formula & space group & functional & static dielectric constant \\
\hline
Mg14NiMnO16 & Pmmm & r2SCAN+U and HSE06 & 10 \\
HfGe$_{2}$O$_{6}$ & C2/c, monoclinic & DFT (r2SCAN) & 8 \\
MgV$_{2}$O$_{2}$F$_{6}$ & P1, triclinic & r2SCAN+U and HSE06 & 6 \\
K3VO(CO3)(O2)2 & Cm & DFT (r2SCAN) & 7 \\